LaIr3Si2 (space group P6/mmm) by r2SCAN → net magnetic moment 0.00 μB per atom